At the DFT-HSE06 level, a (11-20) slab of NbCrCN (R3m, rhombohedral) (7.6-Å-thick slab) shows a total magnetic moment per atom of 0.50 μB per atom.

According to DFT-HSE06, a (0001)-oriented film of CoRu4 (parent-cubic {111} orientation, thickness of about 11 Å, with replacement of the outermost ruthenium by copper) (remark: doubtful) has a total magnetic moment per atom of 0.97 μB per atom.